PBEsol run on Nb2 O10 Ta1 V1 [Pm, #6] finished: mean bond length at the Ta site for 5-fold coordination = 1.925 Å, mean bond length at the V site for 5-fold coordination = 1.817 Å